{"formula": "PdPtSi2", "sg": "P21/m", "case": "(011) surface plane, sites: 2", "xc": "the study of adsorption in the RPA (on RPBE's orbitals and structures)", "RPA energy of atop CO relative to its most stable non-atop site [eV]": -0.23}
{"formula": "zirconium digermanide (ZrGe2)", "sg": "Cmcm", "case": "(131) surface plane", "xc": "the study of adsorption in the RPA (on RPBE's orbitals and structures)", "RPA energy of atop CO relative to its most stable non-atop site [eV]": -0.20}
{"formula": "TiRh3Al2", "sg": "Cmme", "case": "(001) surface plane, sites: 2", "xc": "the study of adsorption in the RPA (on RPBE's orbitals and structures)", "RPA energy of atop CO relative to its most stable non-atop site [eV]": -0.21}
{"formula": "orthorhombic platinum monogermanide", "case": "(011) surface plane, sites: 2", "xc": "the study of adsorption in the RPA (on RPBE's orbitals and structures)", "RPA energy of atop CO relative to its most stable non-atop site [eV]": -0.58}